1. Ti₂RuCu (1 1 0) (space group P4/mmm, #123), 8.6 Å thick: rev-vdW-DF2 (remark: doubtful: it includes the strain energy of another functional's geometry) surface energy 2.16 J/m²
2. ordered Sc₀.₅Ga₀.₅N (112̄0) (space group P3m1, #156), 5.0 Å thick: PBEsol surface energy 1.56 J/m²
3. ordered SrHf₀.₅Zr₀.₅O₃ (1 0 0) (space group I4/m, #87), 8.6 Å thick: SevenNet-0 (machine-learned potential) surface energy 1.10 J/m²
4. corundum-type V2O3 (space group R-3c), (0001) surface, 4.8 Å film: AM05 (remark: doubtful: it includes the strain energy of another functional's geometry) surface energy 1.70 J/m²
5. Ag3Cd (space group P63/mmc), (0001) surface, 7.2 Å film: RPBE (remark: doubtful: it includes the strain energy of another functional's geometry) surface energy 0.41 J/m²
6. beta1-NiZn (space group P4/mmm), (110) surface, 5.7 Å film: PBEsol surface energy 1.89 J/m²
7. Si2CGe (space group Pmn21), (100) surface, 10.2 Å film: LDA (remark: doubtful: it includes the strain energy of another functional's geometry) surface energy 1.25 J/m²
8. ordered PdGe₀.₅Si₀.₅ (1 0 0) (space group Pmma, #51), 7.3 Å thick: PBE surface energy 0.69 J/m²
9. MnFe₆ (1 0 0) (space group C2/m, #12), 13.1 Å thick: MEAM (force field) surface energy 2.45 J/m²
10. M-yttrium orthotantalate (0 1 0) (space group C2/c, #15), 16.6 Å thick: revTPSS (remark: doubtful: it includes the strain energy of another functional's geometry) surface energy 1.43 J/m²
11. FeB-type titanium monosilicide (1 0 0), 6.5 Å thick: PET-OMAD-S (machine-learned potential) surface energy 2.50 J/m²
12. Zr₂VCoH₆ (0 1 0) (space group Amm2, #38), 7.2 Å thick: MACE-MPA-0 (machine-learned potential) surface energy 1.48 J/m²